Simulation summary

dirubidium sulfide, thin (111)-oriented layer, about 9 Å thick, with Na for the outermost Rb
functional: r2SCAN
ionization energy: 4.29 eV